At the r2SCAN+rVV10 + spin-orbit coupling level, Sc on Mo's site in free-standing monolayer 2H-MoTe2 (remark: such values missed their lab check) shows an E(0/-1) - E_VBM of 0.48 eV, an E_CBM - E(0/-1) of 0.56 eV, a (0/-1) transition level referenced to vacuum of -4.47 eV, an E(-1/-2) - E_VBM of 1.14 eV, an E_CBM - E(-1/-2) of -0.10 eV and a (-1/-2) transition level referenced to vacuum of -3.80 eV.

According to r2SCAN with HSE06 band edges, interstitial Si in cubic Y2O3 in Ia-3 (remark: a lower state may be missing; the host's gap may be too narrow) has an E(+2/0) - E_VBM of 4.21 eV and an E_CBM - E(+2/0) of 1.44 eV.